Computed values

Crystal & Symmetry & System & Theory & Computed band gap [eV] \\
\hline
ordered LiCl₀.₅Br₀.₅ & Pmc2₁ & - & DFT-PBEsol & 5.2 \\
GaAlSc₂N₄ & Cm & 1 + 1 superlattice & DFT-PBEsol & 0.9 \\